First-principles data

## Te6Zr5 (P-3m1, no. 164)
HSE12 results
density of states within about 0.4 eV of the Fermi level: 0.365 states/eV per atom

## Cu4Zn5 (I4/mmm, no. 139), Hg-on-Zn substitution (next to 6 Cu and 6 Zn), 1 out of 15
SOGGA results
density of states within about 0.4 eV of the Fermi level: 0.237 states/eV per atom

## Ge2Mo3SiTi3 (P31m, no. 157)
HSE06 results
density of states within about 0.4 eV of the Fermi level: 0.545 states/eV per atom

## GaPd2RhSc4 (R-3m, no. 166)
SOGGA results
density of states within about 0.4 eV of the Fermi level: 0.634 states/eV per atom